DFT results

## low-density amorphous InGaZnO₄ (4.75 g/cm³), O atom (neighbours Ga at 1.82 Å (which has 4 O), Ga at 1.85 Å (4 O), In at 2.15 Å (5 O); 3.75 Å from the defect) at an O vacancy (charge +2; the missing O was bonded to 1 In, 1 Ga and 2 Zn; nearest metals Zn at 1.9 Å, Ga at 2.2 Å, In at 2.6 Å, Zn at 2.7 Å and Zn at 3.0 Å), broadened by 1 eV, energy scale aligned to the experimental peak of ZnO
r2SCAN with a full core hole results
remark: such values missed their lab check; a learned potential made the glass; includes a lasting rearrangement of the glass
oxygen K-edge absorption peak energy (5th of 5 peaks): 547.2 eV

## amorphous gallium zinc oxide with an atomic Ga:Zn ratio of 1:2, O atom (neighbours Zn at 1.86 Å (which has 4 O), Zn at 1.88 Å (4 O), Zn at 1.91 Å (4 O)), pristine structure from quench run 5, 1 eV line broadening, absolute energy scale set by the measured peak of ZnO
LAK with a full core hole on r2SCAN geometries results
remark: such values missed their lab check; a learned potential made the glass
oxygen K-edge absorption peak energy (5th of 5 peaks): 546.4 eV

## amorphous In-Ga oxide (In:Ga = 1:1), O atom (neighbours Ga at 1.87 Å (which has 4 O), In at 2.00 Å (4 O), In at 2.25 Å (5 O); 2.16 Å from the defect) at an O vacancy (charge +2; the missing O was bonded to 3 In and 1 Ga; nearest metals In at 2.3 Å, Ga at 2.4 Å, In at 2.6 Å, In at 2.8 Å and In at 3.8 Å), 1 eV broadening, energy scale calibrated to ZnO's measured peak
r2SCAN with a full core hole results
remark: such values missed their lab check; a learned potential made the glass
oxygen K-edge absorption peak energy (5th of 5 peaks): 546.4 eV

## amorphous indium zinc oxide with an atomic In:Zn ratio of 1:1, O atom (neighbours In at 2.08 Å (which has 6 O), In at 2.11 Å (6 O), In at 2.16 Å (5 O)), pristine structure from quench run 7, 1 eV line broadening, absolute energy scale set by the measured peak of ZnO
LAK with a full core hole on r2SCAN geometries results
remark: such values missed their lab check; a learned potential made the glass
oxygen K-edge absorption peak energy (5th of 5 peaks): 545.2 eV

## amorphous indium zinc oxide with an atomic In:Zn ratio of 1:3, O atom (neighbours Zn at 1.93 Å (which has 4 O), In at 2.07 Å (6 O), In at 2.12 Å (6 O)), pristine structure from quench run 5, 1 eV line broadening, absolute energy scale set by the measured peak of ZnO
LAK with a full core hole on r2SCAN geometries results
remark: such values missed their lab check; a learned potential made the glass
oxygen K-edge absorption peak energy (5th of 5 peaks): 545.1 eV

## amorphous gallium zinc oxide with an atomic Ga:Zn ratio of 5:1, O atom (neighbours Ga at 1.75 Å (which has 4 O), Ga at 1.78 Å (4 O)), pristine structure from quench run 5, 1 eV line broadening, absolute energy scale set by the measured peak of ZnO
r2SCAN with a full core hole results
remark: such values missed their lab check; a learned potential made the glass
oxygen K-edge absorption peak energy (5th of 5 peaks): 547.4 eV